cubic CsPbCl3 in Pm-3m, +1.6% biaxial strain in the (001) plane by PBE (remark: without LO-TO splitting) => top zone-centre optical mode 120 cm^-1
cubic perovskite SrNbO3 in Pm-3m, no. 221 by PBE (remark: without LO-TO splitting) => top zone-centre optical mode 581 cm^-1